Formula, Symmetry, Method, Volume [Å³/atom]
Ca2AgN, Cmcm, PBEsol, 19.6
monoclinic GaAlIn4Te2Se4, Cm, HSE06+D3, 30.5